Computed values

Formula; Space group; Case; Theory; Remark; Result
Zn₂STe; P3m1, no. 156; +2.4% biaxial strain parallel to (11-20), zero out-of-plane strain; HSE06; -; "nearest-neighbor distance averaged over all atoms 2.477 angstrom; smallest first-neighbour distance of sulfur 2.376 angstrom; maximum distance from S to its first-shell neighbors 2.522 angstrom"
chalcopyrite CuBSe₂; -; +1.5% biaxial strain parallel to (001), zero out-of-plane strain; r2SCAN; -; "nearest-neighbor distance averaged over all atoms 2.183 angstrom; smallest first-neighbour distance of boron 2.107 angstrom; maximum distance from B to its first-shell neighbors 2.107 angstrom"
MgHfIrAl; F-43m, no. 216; fixed MgHfIrGa cell; r2SCAN; -; "nearest-neighbor distance averaged over all atoms 2.788 angstrom; average distance from the Al site to its 8 nearest neighbors 2.788 angstrom"
Sr₂SH₂; P-3m1, no. 164; fixed Ba₂SH₂ cell; HSE06; -; "nearest-neighbor distance averaged over all atoms 2.820 angstrom; average distance from the Sr site to its 4 nearest neighbors 2.763 angstrom"
TiIrCo₂; P4/mmm, no. 123; fixed TiIrPt₂ cell; r2SCAN; doubtful; "nearest-neighbor distance averaged over all atoms 2.730 angstrom; average distance from the Co site to its 12 nearest neighbors 2.752 angstrom"
Mg₃ZnO₄; C2/m, no. 12; +1.6% biaxial strain parallel to (010), zero out-of-plane strain; r2SCAN; -; "nearest-neighbor distance averaged over all atoms 2.119 angstrom; smallest first-neighbour distance of oxygen 2.110 angstrom; maximum distance from O to its first-shell neighbors 2.163 angstrom"
MoZn₂; R-3m, no. 166; fixed MoPd₂ cell; r2SCAN; -; "nearest-neighbor distance averaged over all atoms 2.751 angstrom; average distance from the Zn site to its 12 nearest neighbors 2.768 angstrom"
Mg₂Cd₃Se₅; R-3m, no. 166; +5.4% [1-100]/[11-20] shear strain; HSE06; -; "nearest-neighbor distance averaged over all atoms 2.743 angstrom; smallest first-neighbour distance of selenium 2.711 angstrom; maximum distance from Se to its first-shell neighbors 2.876 angstrom"
ScBr₂I; P6₃/mmc, no. 194; fixed TlBr₂I cell; r2SCAN; -; "nearest-neighbor distance averaged over all atoms 3.215 angstrom; average distance from the Sc site to its 6 nearest neighbors 3.075 angstrom"
Au₃Si; P6₃/mmc, no. 194; -; r2SCAN; doubtful; "nearest-neighbor distance averaged over all atoms 2.758 angstrom; cell parameter a 5.527 angstrom; unit cell dimension c 5.250 angstrom"
In2ScAsS3; Cm; -; r2SCAN; -; "nearest-neighbor distance averaged over all atoms 2.461 angstrom; b-axis length 4.112 angstrom; unit cell dimension c 7.044 angstrom; β angle of the conventional unit cell 99.65 degrees; mean nearest-neighbour (NN) distance of indium for a coordination number of 4 2.542 angstrom"
ZrRuRhGa; F-43m, no. 216; +2.25% [110]/[001] shear strain; r2SCAN; -; "nearest-neighbor distance averaged over all atoms 2.681 angstrom; smallest first-neighbour distance of zirconium 2.688 angstrom; maximum distance from Zr to its first-shell neighbors 2.738 angstrom"
Cd2Sn2SSe2Te; Pmm2; on the lattice of Sn2Pb2SSe2Te; r2SCAN; -; "nearest-neighbor distance averaged over all atoms 2.822 angstrom; average distance from the Cd site to its 6 nearest neighbors 3.130 angstrom"
LuAl; Pm-3m; +1.6% uniaxial strain along [001], other dimensions held; r2SCAN; -; "nearest-neighbor distance averaged over all atoms 3.041 angstrom; smallest first-neighbour distance of aluminum 3.041 angstrom; maximum distance from Al to its first-shell neighbors 3.041 angstrom"
Hg₂InAlBr₄; P1, no. 1; fixed Hg₂InAlCl₄ cell; PBEsol; -; "nearest-neighbor distance averaged over all atoms 2.587 angstrom; first-shell ⟨d⟩ at the Br site 2.309 angstrom"
SrCu2; P6/mmm; on the lattice of SrZn2; PBEsol; -; "nearest-neighbor distance averaged over all atoms 2.826 angstrom; average distance from the Cu site to its 3 nearest neighbors 2.580 angstrom"
GaIn₃As₄; P-3m1, no. 164; +4.5% [1-100]/[0001] shear strain; r2SCAN; -; "nearest-neighbor distance averaged over all atoms 2.740 angstrom; smallest first-neighbour distance of indium 2.797 angstrom; maximum distance from In to its first-shell neighbors 2.950 angstrom"
HfCu3; Pm-3m; on the lattice of VCu3; r2SCAN; -; "nearest-neighbor distance averaged over all atoms 2.611 angstrom; average distance from the Hf site to its 12 nearest neighbors 2.611 angstrom"
Ca2TeCl2; P-3m1; on the lattice of Sr2TeCl2; r2SCAN; -; "nearest-neighbor distance averaged over all atoms 3.047 angstrom; average distance from the Ca site to its 7 nearest neighbors 3.171 angstrom"
Ti₃HfCu₂; P4/mmm, no. 123; fixed Sc₃HfCu₂ cell; r2SCAN; -; "nearest-neighbor distance averaged over all atoms 2.856 angstrom; first-shell ⟨d⟩ at the Ti site 3.021 angstrom"
CsSrIrH₆; F-43m, no. 216; fixed CsBaIrH₆ cell; r2SCAN; -; "nearest-neighbor distance averaged over all atoms 1.972 angstrom; average distance from the Sr site to its 12 nearest neighbors 2.991 angstrom"
RbLiMgS₂; I-4m2, no. 119; fixed CsLiMgS₂ cell; r2SCAN; -; "nearest-neighbor distance averaged over all atoms 2.719 angstrom; average distance from the Rb site to its 20 nearest neighbors 3.965 angstrom"
BaAlAu₂Zn; I-4m2, no. 119; fixed BaMgAu₂Zn cell; r2SCAN; -; "nearest-neighbor distance averaged over all atoms 2.791 angstrom; average distance from the Al site to its 4 nearest neighbors 2.606 angstrom"
LuCuO2; P63/mmc; -1.5% biaxial strain in the (10-10) plane, other dimensions held; r2SCAN; -; "nearest-neighbor distance averaged over all atoms 1.895 angstrom; smallest first-neighbour distance of lutetium 2.205 angstrom; maximum distance from Lu to its first-shell neighbors 2.215 angstrom"